Computed values

| crystal | symmetry | case | method | remark | result |
|---|---|---|---|---|---|
| a-InGaZnO (In:Ga:Zn = 3:1:2) | - | H atom (neighbours Zn at 1.69 Å (which has 3 O), Zn at 1.96 Å (4 O); nearest O at 2.34 and 2.52 Å) with the most spin in its sphere at an O vacancy holding two H (charge +1; as two H on metals; the missing O was bonded to 2 In, 1 Ga and 1 Zn; nearest metals In at 2.1 Å, In at 2.1 Å, Ga at 2.3 Å, Zn at 2.8 Å and Ga at 3.3 Å) | LAK on r2SCAN geometries | a learned potential made the glass; this form is never the stable one in HSE06 | net s spin on the atom (in its PAW sphere) 0.210 electrons |
| gaseous PdI | - | name: palladium monoiodide | ωB97M-V//ωB97X-D3(BJ) | - | Pd 4d share of the extra electron's orbital in the relaxed anion 67 %; I 5p share of the extra electron's orbital in the relaxed anion 21 %; Pd 5s share of the extra electron's orbital in the relaxed anion 8 %; share of the extra electron's orbital in the relaxed anion that lies outside the free atoms' occupied shells 4 %; root-mean-square radius of the extra electron's orbital in the relaxed anion 1.6 Å |
| fragmentation Ta(NH2)(HI)I(a) → Ta(NH2)I(a) + HI(a) on (10-11)-oriented ε-TaN with nitrogen termination | - | - | optB88-vdW//rev-vdW-DF2 | this method puts whole depositions too far uphill | reaction energy (each species adsorbed separately) -0.41 eV |
| aqueous cleavage of the Si-As bond of SiH2(OH)-AsH2 (a cluster model of arsenic-doped silicon) by OH⁻ | - | 3 further explicit waters, etchant at 1 mol/L, associative path | ωB97M-V/C-PCM//B3LYP-D4 | this method missed its lab check | Gibbs energy barrier at 25 °C (largest rise from the reactants or any minimum reached first) 51.9 kJ/mol; log10 of the Eyring rate per bond in s⁻¹ (25 °C, 1 mol/L of etchant) 3.7 |
| a-InGaZnO (In:Ga:Zn = 1:3:6) | - | O atom (bonded to 1 Ga and 2 Zn; 3.41 Å from the defect) at interstitial H (charge -1; as H on metal; nearest metals Zn at 1.6 Å, Zn at 1.6 Å, In at 2.7 Å, Zn at 3.1 Å and Zn at 3.2 Å) | LAK on r2SCAN geometries | such values missed their lab check; a learned potential made the glass; usually not the lowest form at this charge; includes a lasting rearrangement of the glass | quadrupole coupling C_Q of ¹⁷O 5.78 MHz |
| a-InGaO (In:Ga = 1:5) | - | Ga atom (bonded to 4 O; 2.70 Å from the defect) at interstitial H (charge +1; as a hydroxyl; nearest metals Ga at 2.5 Å, Ga at 2.5 Å, Ga at 2.7 Å, Ga at 2.8 Å and Ga at 3.1 Å) | r2SCAN | such values missed their lab check; a learned potential made the glass | quadrupole coupling C_Q of ⁷¹Ga -16.7 MHz; field-gradient asymmetry η 0.34 |
| gas-phase protolysis WH2Cp2 + CH3OH → WH(CH3O)Cp2 + H2 | - | - | transition-state theory with Eckart tunneling on PW6B95-D3(BJ)//ωB97X-D3(BJ) | the same calculation in ωB97M-V missed its lab check on rates | log10 of the rate constant in cm³ molecule⁻¹ s⁻¹ (100 °C, high-pressure limit) -44.6; log10 of the rate constant in cm³ molecule⁻¹ s⁻¹ (200 °C, high-pressure limit) -38.3; log10 of the rate constant in cm³ molecule⁻¹ s⁻¹ (300 °C, high-pressure limit) -34.0; log10 of the rate constant in cm³ molecule⁻¹ s⁻¹ (400 °C, high-pressure limit) -31.0 |
| baddeleyite-type hafnia | - | Tc replacing Hf, net spin 1 μB at charge -2 and 0 μB at charge -3 | HISS | one charge is never the lowest (negative U); a lower electronic state was found; the carrier changes its orbital on the way; one vibration describes it poorly; such barriers missed their lab check, and real ones can be far lower | classical capture barrier from the configuration-coordinate curves (electron capture at charge -2) 0.42 eV; Marcus capture barrier (electron capture at charge -2) 0.30 eV |
| a-Si3N4 with an areal density of 4.3 per nm² for NH2 and 4.3 per nm² for NH | - | reaction N-H* + HfCp2Me2 → N-Hf(C5H5)2Me* + CH4 (HfCp2Me2 = bis(cyclopentadienyl)dimethylhafnium), 1.16 nm² cell | HSE06-D3(BJ)//r2SCAN+rVV10 | r2SCAN+rVV10 missed its lab check on barriers; its edge-sharing tetrahedra may be unusually reactive; one patch of a glass that a learned potential made; the slab has a lower form | activation barrier (from the adsorbed state) 0.91 eV; transition-state energy (relative to the separated reactants) -0.07 eV |
| gaseous SH(OiPr)⁻ | - | doublet, anion of: hydrido(isopropoxo)sulfur | ωB97X-D3(BJ) | - | Hirshfeld charge on the S atom -0.44 e; Hirshfeld charge on the lone H on the central S 0.01 e; Hirshfeld charge on the isopropoxo ligand -0.56 e; Hirshfeld spin population on the S atom 0.55; Hirshfeld spin population on the lone H on the central S 0.01; Hirshfeld spin population on the isopropoxo ligand 0.44 |
| titanium monosilicide | Pnma | free-standing (010) nanofilm (thickness 0.73 nm), 4 atomic layers | PBEsol on rescaled r2SCAN geometries | this method missed its lab check on elements' work functions | work function 4.02 eV |
| wurtzite AlN with Zn on 8.33% of the cation sites and Hf on 8.33% of the cation sites | - | stress-free, one quasi-random Al40Zn4Hf4N48 cell | r2SCAN+rVV10 | - | effective coordination number of Al 4.0; mean bond length of Al 1.894 Å; effective coordination number of Zn 3.9; mean bond length of Zn 2.035 Å; effective coordination number of Hf 4.0; mean bond length of Hf 2.037 Å |
| HCOOH* → HCO* + OH* on Ni(111) | - | - | RPBE//rev-vdW-DF2 | not checked against measurements | reaction energy (each species adsorbed separately) 0.25 eV |
| a-InGaZnO4 (cooling rate 270 K/ps) | - | O atom (bonded to 2 Ga and 1 Zn at 1.84 to 1.92 Å), defect-free, quenched sample 7 | r2SCAN | such values missed their lab check; a learned potential made the glass; the sign means little, as η is near 1 | quadrupole coupling C_Q of ¹⁷O 4.44 MHz; field-gradient asymmetry η 0.91 |
| gallium(III) nitride | P63mc | 30° 1/3⟨1-100⟩ partial dislocation on the basal plane, Burgers vector 1/3⟨1-100⟩, line along ⟨11-20⟩, glide plane (0001), core structure: Ga core: glide set, with its core atoms paired along the line; N core: glide set, unreconstructed, dipole array with cores 15 Å apart | r2SCAN | not checked against measurements; the cell has little or no gap, so it may not be converged | core energy (core radius b, mean of the Ga and N cores) 0.426 eV/Å; line energy (core, elastic and stacking fault parts, mean of the Ga and N cores) 0.793 eV/Å |
| gas-phase reaction CH3NHCN → CH2NCN + H2 | - | - | CCSD(T)//PBE0-D3(BJ) | the same calculation in ωB97M-V missed its lab check on main-group barriers | activation enthalpy at 298 K (one step) 399.3 kJ/mol |
| Σ29 (423)[11-2] symmetric tilt grain boundary in L12 Al3Sc | - | - | r2SCAN | not checked against measurements | grain boundary energy 1.046 J/m²; excess volume per area 0.35 Å |
| TiO2:In,Mo (α-PbO2 type, 2 In_Ti + 1 Mo_Ti per 8 f.u.) | - | lowest arrangement found, stress-free | HSE06 on r2SCAN+rVV10 geometries | the same calculation in r2SCAN+rVV10 missed its lab check; these methods wrongly put other TiO2 phases below rutile; the α-PbO2-type cell's phonons weren't tested | energy relative to the rutile phase -38.0 meV per formula unit |
| CH2NH(a) → CH2N(a) + H(a) on the Al-terminated (110) face of Al3Ta | - | - | rev-vdW-DF2 | - | N-H distance in the transition state (breaking bond) 1.49 Å; magnitude of the transition state's imaginary frequency (rigid slab) 1193 cm-1; zero-point correction to the forward barrier -0.20 eV |
| the reaction NH3* → NH2* + H* on Ir(211) | - | - | r2SCAN+rVV10//rev-vdW-DF2 | not checked against measurements | reaction energy (each species adsorbed separately) -0.71 eV |
| non-crystalline SiO2 with 4.1 surface OH groups per square nanometer | - | reaction O-H* + HfCp(NMe2)3 → O-Hf(C5H5)(NMe2)2* + HNMe2 (HfCp(NMe2)3 = (cyclopentadienyl)tris(dimethylamido)hafnium) at a full inhibitor layer of bis(dimethylamino)dimethylsilane (bound by SiMe2(NMe2)2 + H* → SiC4H12N* + C2H7N; 2.1 per nm²), 1.45 nm² cell | r2SCAN+rVV10 | not checked against measurements; an unconfirmed saddle; one patch of a glass that a learned potential made; the slab has a lower form | transition-state energy (relative to the separated reactants) -0.30 eV; activation barrier (from the adsorbed state) 0.50 eV; shift of the transition-state energy by the inhibitor (inhibited less uninhibited surface, each at its best site) 1.30 eV |
| gas-phase ion-pair formation e⁻ + SnMe3I → SnMe2I⁺ + CH3⁻ + e⁻ | - | - | B2GP-PLYP-D3(BJ)//ωB97X-D3(BJ) | not checked against measurements | thermochemical threshold energy at 0 K 9.63 eV |
| diamond cubic silicon | Fd-3m | In on a lattice site, charge 0, spin 1/2, about Cs symmetry, nucleus: Si with 3 Si at 2.33 to 2.35 Å and 1 In at 2.53 Å, 4.13 Å from the atom with the most spin, mean of 2 alike | DD-PBE0 on HSE06 geometries | the cell is far too small for this state; the isotropic part lacks core polarization | isotropic ²⁹Si hyperfine coupling a 0.06 MHz; axial ²⁹Si hyperfine coupling b (A∥ = a + 2b) -3.19 MHz |
| polar orthorhombic (Pca21) HfO2 with Te on 3.12% of the cation sites | - | stress-free, one quasi-random Hf31TeO64 cell, single domain, axis 1 the long one and 3 along the polarization as counted from fluorite | LDA | not checked against measurements | piezoelectric constant e33 -1.34 C/m²; piezoelectric constant e31 -1.32 C/m²; piezoelectric constant e32 -1.32 C/m²; piezoelectric constant e15 -0.19 C/m²; piezoelectric constant e24 0.67 C/m² |
| gaseous BMe(NEtMe) | - | name: (ethylmethylamido)(methyl)boron | ωB97M-V//ωB97X-D3(BJ) | not checked against measurements | vertical ionization energy 6.76 eV; adiabatic ionization energy 5.39 eV |
| the gas-phase ion-pair formation e⁻ + VO(OH)2 → VO(OH)⁺ + OH⁻ + e⁻ | - | - | r2SCAN-D4//ωB97X-D3(BJ) | not checked against measurements; an electronic state is unsure | thermochemical threshold energy at 0 K 11.24 eV |
| amorphous Al2O3 with 7.2 OH per nm² | - | tetrakis(dimethylamido)molybdenum adsorbed on a full inhibitor layer of aniline (bound by aniline + OH* → C6H6N* + H2O; 4.5 per nm²), less one molecule per cell,, 1.11 nm² cell | transition-state theory on r2SCAN+rVV10 | not checked against measurements; one patch of a glass that a learned potential made; the slab has a lower form; with estimated vibrations | log10 of the rate constant of molecular desorption in s⁻¹ (150 °C) 11.8 |
| isolated system of one neutral aluminum atom and one neutral titanium atom | - | lowest electronic state found, the interaction energy over the bare nuclei's repulsion | scalar-relativistic r2SCAN | not checked against measurements; r2SCAN's free Ti atom has a configuration that isn't the lowest in CCSD(T) | screening function (1.4 Å apart) 0.00424; screening function (1.5 Å apart) 0.00304; screening function (1.6 Å apart) 0.00214; screening function (1.8 Å apart) 0.000859; screening function (2 Å apart) -9.35e-05; screening function (2.2 Å apart) -0.000671 |
| gaseous Y(hmds)3 | - | hmds: bis(trimethylsilyl)amido | PBE0-D3(BJ) | - | dipole moment 3.09 D; HOMO energy -6.51 eV; computed HOMO-LUMO gap 5.95 eV; zero-point energy 1800.0 kJ/mol; standard entropy at 298 K 1129 J/(mol K); harmonic wavenumber of the strongest infrared band 1019 cm-1 |
| reaction MoI4(g) + 1/2 Si2H6(g) → Mo(s) + SiI4(g) + 3/2 H2(g) | - | - | CCSD(T) with measured sublimation enthalpies | - | reaction enthalpy at 298 K -2.57 eV |
| arsenic selenide | C2/m | Cr in an interstitial position, with the pure elements as reservoirs | rev-vdW-DF2 with HSE06 band edges | a lower state may be missing; not checked against measurements | formation energy with Fermi level in mid gap 0.38 eV; most stable charge with Fermi level in mid gap 2 e |
| tungstenite (tungsten disulphide) | P63/mmc | Ga replacing W, with the pure elements as reservoirs | r2SCAN+rVV10 with HSE06 band edges | a lower state may be missing; not checked against measurements | formation energy with Fermi level in mid gap 4.34 eV; most stable charge with Fermi level in mid gap -1 e |